Sc3Hf2ZrN6 (space group C2/m), (010) surface, 14.3 Å film | optB88-vdW (remark: doubtful: it includes the strain energy of another functional's geometry) | surface energy 3.27 J m-2
TaMo2 (space group #139), Fe atom occupying a Mo lattice site, 1 of 18 replaced | PET-OMat-S (machine-learned potential) | substitution energy E_sub 0.83 eV